(110) B1 RbBr surface, slab thickness = 7.3 Å | GGA-PBEsol | surface energy: 0.22 J/m2
(010) In₂AlP₃ surface in Cc, monoclinic, slab thickness = 10.5 Å | r²SCAN | surface energy: 0.72 J/m2
W3Mo2 in C2/m, (100) surface, 6.5 Å film | GGA-PBEsol (remark: doubtful: it includes the strain energy of another functional's geometry) | surface energy: 3.86 J/m2
(100) LaCuCoGe₂ surface in I4̄m2, tetragonal, slab thickness = 8.3 Å | PET-OMat-S (machine-learned potential) | surface energy: 1.10 J/m2